First-principles data

EAM (force field) gives W₁₀CuAg (Immm) a transverse elastic wave velocity in the polycrystal of 2.709 km/s and a Debye temperature derived from elastic moduli of 356.6 K. DFT-r2SCAN predicts that ordered CuIn₀.₅Ga₀.₅Se₂ (I-4) has an atomic volume of 25 Å3/atom. DFT-PBEsol gives Mg₃Ti₄Al (P4/mmm) a lowest Γ-point phonon frequency excluding acoustic modes (imaginary reported as negative) of 112.2 cm^-1. DFT-PBEsol gives VPtAl (F-43m) a calculated bandgap energy of 0.0 eV.